amorphous InGaZnO₄ (a-InGaZnO₄), In atom (with a share of the trapped electrons; neighbours O at 2.08, 2.13 and 2.15 Å; nearest metal Ga at 2.66 Å; 4.68 Å from the defect) at interstitial H (charge -1; as a hydroxyl; nearest metals Zn at 2.4 Å, Zn at 2.4 Å, Zn at 2.5 Å, In at 2.7 Å and Ga at 2.8 Å); HSE06 on r2SCAN geometries (remark: such values missed their lab check, which had only other elements; a learned potential made the glass; metals trap two of the electrons, and in HSE06 such forms are almost never as stable as charge +1; includes a lasting rearrangement of the glass; the sign means little, as η is near 1); C_Q (e²qQ/h) of ¹¹⁵In -351 MHz; quadrupole asymmetry parameter η 0.99